gaseous SeHCl, name: chlorohydridoselenium / ωB97M-V without VV10//ωB97X-D3(BJ) (remark: not checked against measurements) / average static electronic dipole polarizability 6.54 Å3
HCl(ads) on (Ni,Si)-terminated NiSi(111) with Cl preadsorbed at 3.5 nm⁻², surface cell area 1.16 nm² / rev-vdW-DF2 / net adsorbate charge (Bader partitioning of the electron density) -0.03 e / ΔΦ_ads 0.04 eV / highest harmonic wavenumber of the adsorbate 2623 cm-1
aminated (001) face of monoclinic-phase HfO₂ carrying 3.8 bridge-bonded NH₂ and 3.8 bridge-bonded OH per square nanometer, after adsorbing 5.7 molecules of HCl per square nanometer, removal of one surface atom as H2O(g), 1.05 nm² surface cell / r²SCAN+rVV10 (remark: not checked against measurements; a rebuilt layer, which a real surface needn't reach; an upper bound; the starting surface has a lower form) / lowest removal energy found among the sites, with any ligands supplied by the surface 1.76 eV
hydroxylated m-ZrO₂(1̄11) slab carrying 4.5 bridging OH per nm², reaction OH* + BuPO3H2 → O2P(OH)Bu* + H2O (BuPO3H2 = butylphosphonic acid), 1.33 nm² slab cell, gas phase at 10 Pa / transition-state theory on rev-vdW-DF2//r²SCAN+rVV10 (remark: this method missed its lab check on sticking probabilities; an upper limit; no saddle was found; with estimated vibrations) / decadic logarithm of the reaction probability per incident molecule at 250 °C 0.0
In-Ga-Zn oxide (amorphous, 5:1:6 metal atomic ratio), In atom (bonded to 6 O; 2.49 Å from the defect) at interstitial H (charge +1; as a hydroxyl; nearest metals Zn at 2.4 Å, Zn at 2.4 Å, In at 2.5 Å, Zn at 2.8 Å and In at 2.9 Å) / r2SCAN (remark: not checked against measurements; a learned potential made the glass; without the cell's charged background, about 0.2 eV higher per unit of positive charge; with the core hole its sign may differ) / initial-state In 1s core-level binding energy shift relative to the In average in the defect-free film 0.26 eV / initial-state indium 1s core-electron binding energy minus that of the same atom without the defect 0.09 eV
conversion of adsorbed TiBr₄ and adsorbed hydrogen into adsorbed TiBr₃ and adsorbed HBr on N/Ti-terminated TiN(100) / harmonic transition-state theory on rev-vdW-DF2 (remark: this method missed its lab check on barriers; freeing the products takes more than this barrier; only an estimate, as no saddle converged; a reactant or product has no intact minimum) / log10 of the forward rate constant in s⁻¹ at 200 °C, per site at unit coverages -6.4 / log10 of the forward rate constant in s⁻¹ at 300 °C, per site at unit coverages -2.9 / log10 of the forward rate constant in s⁻¹ at 400 °C, per site at unit coverages -0.4
a-SiO₂ functionalized with OH at 4.1 groups/nm², Hf atom (in C12H14Hf; bonded to 10 C, and to 2 O of the surface) of the adsorbed product of the step O-H* + O-Hf(MeCp)2(OMe)* → (O)2Hf(MeCp)2* + MeOH (earlier: Hf(MeCp)2Me(OMe) binds at O-H and loses Me as CH4), coverage 0.69 × 10¹⁴ cm⁻² / HSE06 ΔSCF on r²SCAN+rVV10 geometries (remark: not checked against measurements; one small patch, and a learned potential made the glass; the surface is metastable, as it has a lower form; the product may have lower forms; less sure for a transition metal in a compound) / core-level Hf 4f7/2 binding-energy shift (relative to Hf bonded to O and 11 C in gaseous Hf(MeCp)2Me(OMe)) 1.18 eV
thermal NiSi₂ ALD on Si-terminated NiSi₂(111) with NiCl₂(tmeda) as the nickel precursor and SiH₂Cl₂ as the subsequent co-reactant, doses: 10 Pa for 2 s then 100 Pa for 10 s, with 5 s purges, tmeda: tetramethylethylenediamine / a mean-field microkinetic model on optB88-vdW//rev-vdW-DF2 (worse than guessing on published processes) (remark: this model missed its lab check; growth from the precursor alone may be false; the model has no sink for the precursor's carbon, so any that stays limits growth; some by-products' volatility is assumed; saturation is unsure, as dense layers rebuild the surface; self-limited growth, off the film's composition; the amount may depend on the film's assumed reach) / net GPC (Ni, 300 °C) 9.8 atoms/nm² / net GPC (Si, 300 °C) 10 atoms/nm² / net GPC (Ni, 400 °C) 17 atoms/nm² / net GPC (Si, 400 °C) 21 atoms/nm²
gaseous CoCl(tmeda), name: chloro(tetramethylethylenediamine)cobalt / B2GP-PLYP-D3(BJ)//ωB97X-D3(BJ) (remark: not checked against measurements) / ionisation energy (vertical) 5.89 eV / adiabatic ionisation potential (AIP) 5.70 eV
clean Si(001)-(2×1), reaction Si3H8(g) → SiH(SiH3)2* + H* (dissociative adsorption) at the two atoms of one dimer (bare Si and bare Si), 2.36 nm² surface cell / HSE06-D3(BJ)//r²SCAN+rVV10 (remark: not checked against measurements) / ΔE_ads before reaction (negative if bound) -1.05 eV / E_rxn (product vs. separated reactants) -2.92 eV
loss of H⁻ from RhH(PF₃)₄ on gas-phase electron attachment to leave neutral Rh(PF₃)₄ / B2GP-PLYP-D3(BJ)//ωB97X-D3(BJ) (remark: not checked against measurements) / 0 K thermochemical limit for the reaction 2.69 eV
wz-AlN:Mg,Ge with 4.17% Mg and 4.17% Ge as percentages of all cation sites, fully relaxed, single Al₄₄Mg₂Ge₂N₄₈ SQS, single domain / r²SCAN+rVV10 (remark: not checked against measurements) / second-order elastic constant C11 397 GPa / second-order elastic constant C12 138 GPa / second-order elastic constant C13 105 GPa / second-order elastic constant C33 375 GPa / second-order elastic constant C44 119 GPa
stepped Rh(100) surface with a single Ir adatom at a close-packed step / transition-state theory on r²SCAN+rVV10 with PBEsol's prefactor (remark: this method missed its lab check on barriers; the program warned about an electronic state; the slab's magnetism may be an artefact) / hop frequency per pathway on the terrace at 25 °C 2.5e-09 s⁻¹ / hop frequency per pathway on the terrace at 100 °C 4.1e-05 s⁻¹ / hop frequency per pathway on the terrace at 250 °C 2.5 s⁻¹ / hop frequency per pathway on the terrace at 400 °C 1100 s⁻¹
TiC in Fm3̄m, #225, interstitial Mg diffusion / optB86b-vdW on r²SCAN geometries (remark: not checked against measurements) / activation energy for migration in three dimensions 2.26 eV / formation energy of the highest transition state for Mg migration, referenced to bulk Mg 9.55 eV / energy of the true interstitial relative to the lowest-energy configuration, in which it occupies a host site 1.04 eV / activation energy for migration as a true interstitial, with no stop on a host atom's site 1.22 eV
2H-WSe₂ in P6₃/mmc, #194, point defect Ce(W) / r²SCAN+rVV10 / Ce–Se nearest-neighbour bond length for charge -1 2.71 Å / off-center distance of the Ce dopant, charge state -1 0.02 Å
(2×1)-O/W(110) with 1/2 ML of O at 3-fold sites, reaction BuSH → SBu* + H* (by S-H scission, on the surface's metal atoms; BuSH = butanethiol), 1.13 nm² supercell / r²SCAN+rVV10 (remark: not checked against measurements) / energy of the adsorbed products relative to the separated reactants, with surface annealing -2.71 eV
the reaction AlH(N(CH3)3)* → Al(N(CH3)3)* + H* on Co(0001) / RPBE//rev-vdW-DF2 (remark: this method puts whole depositions too far uphill) / reaction energy E_rxn, non-interacting separate adsorbates -0.23 eV
an isolated pair of neutral Li and Mg atoms, lowest electronic state found, head-on collision, by centre-of-mass energy / scalar-relativistic MP2 (remark: not checked against measurements) / distance of closest approach r_0 at E = 1 eV 2.132 Å / distance of closest approach r_0 at E = 3 eV 1.702 Å / distance of closest approach r_0 at E = 10 eV 1.164 Å / distance of closest approach r_0 at E = 30 eV 0.829 Å / distance of closest approach r_0 at E = 100 eV 0.570 Å / distance of closest approach r_0 at E = 300 eV 0.3559 Å
NH₂(ads) on NH-precovered Mo(110) with a NH areal density of 7.1 × 10^14 cm⁻², surface cell area 1.12 nm² / rev-vdW-DF2 (remark: the layer has a lower arrangement that the search missed; the search may have missed a lower arrangement of the layer) / net adsorbate charge (Bader partitioning of the electron density) -0.50 e / ΔΦ_ads -0.18 eV / highest harmonic wavenumber of the adsorbate 3398 cm-1
the gas-phase reaction AlMe(NH2)2 → Al(NH2)2 + Me / PBE0-D3(BJ) (remark: not checked against measurements) / bond dissociation enthalpy at 298 K 342.1 kJ/mol / reaction entropy at 298 K and 1 bar 153 J/(mol K)
P substituting for Sc at the Σ3 (112)[1-10] symmetric tilt grain boundary in L12 Al3Sc, 1.22 solute atoms per nm² / r2SCAN / minimum P-Sc distance 2.72 Å / minimum P-Al distance 2.72 Å / Bader charge of the P solute -1.74 e / grain boundary expansion relative to the clean boundary, measured along the boundary normal 0.02 Å
4-layer stack of BN in Ab Ba Ac Ca stacking, stacking written from the bottom layer up, anion sites capitalized / LDA (remark: not checked against measurements) / valence band edge referenced to the upper vacuum level -5.984 eV / CB edge position vs. top vacuum level -1.952 eV
wurtzite Al₀.₇₅Sc₀.₂₅N with 8.33% B on the cation sublattice, (0001) film, biaxial strain ε = +3%, one quasi-random cation arrangement in an Al₃₂Sc₁₂B₄N₄₈ cell / PBEsol (remark: the same calculation in r2SCAN+rVV10 missed its lab check) / electromechanical coupling coefficient k_t² 36.4 %
zinc blende AlN with Ca on 16.7% of the cation sites and Hf on 16.7% of the cation sites, stress-free, one quasi-random Al32Ca8Hf8N48 cell / r²SCAN+rVV10 / average Bader charge of Al 2.48 e / average Bader charge of Hf 2.28 e / average Bader charge of Ca 1.43 e / average Bader charge of N -2.27 e
w-Al₀.₆₇Sc₀.₃₃N with mutually compensating cation and nitrogen vacancies (2.08% and 2.08% of the respective sublattices), fully relaxed, single Al₃₁Sc₁₆N₄₇ SQS, single domain / HSE06 / second-order elastic constant C11 291 GPa / second-order elastic constant C12 143 GPa / second-order elastic constant C13 124 GPa / second-order elastic constant C33 180 GPa / second-order elastic constant C44 98 GPa
adatom of aluminum on the D022 Al₃Ti(001) surface whose top layer is aluminum, unreconstructed, termination with the lowest surface energy / r2SCAN (remark: not checked against measurements; uses lower magnetic states in which it wasn't relaxed) / effective formation energy E_f,eff at T = 300 °C, referenced to the stoichiometric bulk 0.47 eV
an isolated pair of neutral Sc and Kr atoms, lowest electronic state found, relative to the separate atoms / scalar-relativistic Hartree-Fock (remark: not checked against measurements) / E_int at R = 1.2 Å 68.79 eV / E_int at R = 1.3 Å 48.92 eV / E_int at R = 1.4 Å 35.11 eV / E_int at R = 1.5 Å 25.33 eV / E_int at R = 1.6 Å 18.30 eV / E_int at R = 1.8 Å 9.534 eV
amorphous In-Ga-O with In:Ga = 3:1, In atom (bonded to 5 O; 2.70 Å from the defect) at interstitial H (charge -1; as a hydroxyl; nearest metals In at 2.7 Å, In at 2.7 Å, In at 2.7 Å, In at 2.8 Å and In at 2.9 Å) / HSE06 on r²SCAN geometries (remark: such values missed their lab check, which had only other elements; a learned potential made the glass; it may ionize in a larger cell; metals trap two of the electrons, and in HSE06 such forms are almost never as stable as charge +1) / ¹¹⁵In quadrupolar coupling constant C_Q -348 MHz
O vacancy with added H near the interface of amorphous Al2O3 on β-Ga2O3(-201), 1.1 Å into the β-Ga2O3 from interface 1 / TASK (remark: one site in one model; the passivant doesn't stay bonded at the defect; its depth differs with its charge; the same calculation in HSE06 missed its lab check) / ε(+3/+1) above the β-Ga₂O₃ valence band maximum 1.35 eV
hexagonal GaN, point defect Si(N), charge 0, spin 1/2, about C1 symmetry, nucleus: Ga with 3 N at 1.95 Å and 1 Si at 2.22 Å, 2.22 Å from the atom with the most spin / PBEsol on HSE06 geometries (remark: the isotropic part lacks core polarization) / Fermi contact term for ⁶⁹Ga -51.4 MHz / dipolar hyperfine coupling T(⁶⁹Ga) (A∥ = A_iso + 2T) -1.63 MHz
amorphous In-Zn-O with In:Zn = 1:1, Zn atom (neighbours O at 1.93, 1.93 and 1.93 Å; nearest metal In at 2.95 Å; 1.82 Å from the defect) at an O vacancy (charge +1; the missing O was bonded to 3 In and 1 Zn; nearest metals Zn at 1.8 Å, In at 2.1 Å, In at 2.1 Å, In at 2.9 Å and In at 3.1 Å) / HSE06 on r²SCAN geometries (remark: a learned potential made the glass; it may ionize in a larger cell; this form is never the stable one in HSE06) / s contribution to the local spin moment in the PAW sphere 0.033 electrons / p-orbital spin population in the atom's PAW sphere 0.041 electrons / d-orbital spin population in the atom's PAW sphere 0.011 electrons
gas-phase reaction SeHCl → Se + HCl / ωB97M-V (remark: not checked against measurements; the products need a change of spin) / single-step enthalpy barrier at 298 K 194.7 kJ/mol / single-step Gibbs free energy barrier at 298 K and 1 bar 194 kJ/mol / single-step Gibbs free energy barrier at 500 K and 1 bar 194 kJ/mol / single-step Gibbs free energy barrier at 700 K and 1 bar 194 kJ/mol / ΔS‡ (298 K, 1 bar), one step 2 J/(mol K)